Computed values

formula & system & functional & remark & mean effective coordination number of La & mean bond length of La [Å] & mean Bader charge of La [e] & shortest distance from La to La [Å] & shortest distance from La to O vacancy [Å] & mean change in the bond vectors far from the dopants [Å] \\
\hline
a free-standing (111) film of 6 cation layers cut from monoclinic (P21/c) Hf0.5Zr0.5O2 & Hf and Zr in alternate planes, bare, doped with 2 La for Hf and 1 O vacancy per 49 Å² cell, dopants in the second cation layer & r²SCAN+rVV10 & not checked against measurements & 7.15 & 2.447 & 2.16 & 3.64 & 3.51 & 0.07 \\